{"formula": "Ba4As2Se", "sg": "Fd-3m", "xc": "r2SCAN+rVV10", "first-neighbor distance r(Ba–Se) [Å]": 3.22, "first-neighbor distance r(Ba–As) [Å]": 3.26}